silicon (100) surface, 2×1 dimer reconstruction, with one hydrogen atom on each dimer atom, reaction Si-H* + GeCl4 → Si-GeCl3* + HCl, 1.18 nm² cell by rev-vdW-DF2//r²SCAN+rVV10 (remark: not checked against measurements; other bonds change too) => energy change of reaction from isolated reactants to adsorbed products -0.50 eV, reaction energy from the separated reactants to the separated products -0.35 eV, byproduct desorption energy, E_des 0.15 eV
pristine surface of amorphous InGaZnO4, surface Zn atom (bonded to 3 O, and to S of the adsorbate; 1.5 Å below the adsorbate-free surface's top heavy atom; one of 2 alike) beside reacted H2S (split into SH (on Zn) and H (on O)), coverage 0.86 per nm² by r²SCAN ΔSCF on r²SCAN+rVV10 geometries (remark: its lab check passed, but had no case like this; one small patch, and a learned potential made the glass; other products may be lower) => binding energy offset of the zinc 2p3/2 photoemission peak from the substrate's own peak 0.27 eV, ΔBE_initial(Zn 2p3/2) vs. substrate peak 0.31 eV, core-hole screening contribution to the Zn 2p3/2 BE shift relative to the substrate signal -0.04 eV
CH3 on CH-precovered Ru(0001) (13.8 CH/nm²), 1.02 nm² cell by r²SCAN+rVV10//rev-vdW-DF2 (remark: the same calculation in rev-vdW-DF2 missed its lab check on clean surfaces) => energy of adsorption (negative = exothermic) -0.73 eV, change in adsorption energy relative to the clean surface (positive = weaker binding) 1.74 eV
Mo(CO)6 adsorbed on an α-cristobalite SiO2(101) slab carrying 4.9 Si-CH3 per nm², coverage 0.61 per nm², intact by rev-vdW-DF2//r²SCAN+rVV10 (remark: not checked against measurements) => adsorption energy, defined as E(adsorbate/surface) − E(surface) − E(free adsorbate) -0.28 eV
hydroxylated m-HfO2(-111) with 2.3 terminal and 2.3 bridging OH groups per nm², band of the umbrella of CH3 bonded to C (one mode per cell) at the reacting site after the step O-H* + ZnEt2 → O-ZnEt* + C2H6, 1.3 nm² cell by rev-vdW-DF2 (remark: not checked against measurements; the product may have lower forms) => infrared intensity per cell for polarization perpendicular to the surface 0.3 km/mol